Q: What does hybrid DFT (HSE06) give for TiSc2N3 (I4/mmm, tetragonal)?
A: The density of states within about 0.4 eV of the Fermi level is 0.184 states/eV per atom.

Task: estimate the HSE12s result for the Pt_Rh defect (site 3 of 3) in Rh3La (C2/m, monoclinic) (sublattice concentration 1/27).
Answer: density of states within about 0.4 eV of the Fermi level 0.640 states/eV per atom

Q: What does r2SCAN+rVV10 give for NbCrP (P31m)?
A: The density of states within about 0.4 eV of the Fermi level is 0.696 states/eV per atom and the largest spin moment on one atom is 0.000 μB.

Task: estimate the DFT (PBEsol) result for AuCo2Te4 (I41/amd, tetragonal).
Answer: density of states within about 0.4 eV of the Fermi level 0.418 states/eV per atom

Q: What does hybrid DFT (HSE06) give for Cl substituting for S in Zr2S (P-3m1) (1 in 9)?
A: The density of states within about 0.4 eV of the Fermi level is 0.355 states/eV per atom.

Q: What does DFT (r2SCAN) give for the In_Ti defect in Cu3Au-type Pt3Ti (sublattice concentration 1/8)?
A: The density of states within about 0.4 eV of the Fermi level is 0.463 states/eV per atom.

Q: What does HSE03 give for the neutral V_Ir defect (next to 11 Ir and 1 Mn) in Ir8Mn (I4/mmm, tetragonal) (supercell of 27 atoms)?
A: The density of states within about 0.4 eV of the Fermi level is 0.715 states/eV per atom, the spin polarisation near the Fermi level is 1.46 % and the largest spin moment on one atom is 3.905 μB.

Q: What does r2SCAN+D3(BJ) give for ordered Ta2Se0.5S0.5 (Imma, orthorhombic)?
A: The density of states within about 0.4 eV of the Fermi level is 0.528 states/eV per atom and the energy of mixing from Ta2Se and Ta2S in the P4/nmm structure is 5.510 meV/atom.

Task: estimate the HSEsol result for Mg2Cu3Ge (P63/mmc).
Answer: density of states within about 0.4 eV of the Fermi level 0.164 states/eV per atom

Q: What does r2SCAN+SOC give for Zn3Zr2Sc (P4/mmm, tetragonal)?
A: The density of states within about 0.4 eV of the Fermi level is 0.672 states/eV per atom.

Q: What does DFT (PBEsol) give for the Sb_Sn defect (site 3 of 3) in ordered Sn0.375Ge0.625 (Cm, monoclinic) (sublattice concentration 1/12)?
A: The density of states within about 0.4 eV of the Fermi level is 0.191 states/eV per atom.

Task: estimate the DFT (r2SCAN) result for the neutral V_In defect in Bi2In2Sr2As (C2/m, monoclinic) (supercell of 28 atoms).
Answer: density of states within about 0.4 eV of the Fermi level 0.311 states/eV per atom